First-principles data

formula; symmetry; theory; remark; result
Lu3Fe2Si3 (lutetium iron silicide); Cmcm; GGA-PBEsol; -; magnetic moment 0.00 μB/atom
Ga2WN4; Cc; r2SCAN meta-GGA; -; E_form -0.39 eV atom⁻¹
Nb2HgZn2Al2Si2; P-1; r2SCAN meta-GGA; -; "mass density 6.94 g cm⁻³; signed distance to the hull of all other phases (positive above) 113 meV/atom; E_coh 3.89 eV atom⁻¹; Fermi-level density of states 0.32 per eV per atom"
YSc2Ge; P4/mmm; r2SCAN meta-GGA; the magnetic order is undecided; magnetic moment 0.22 μB/atom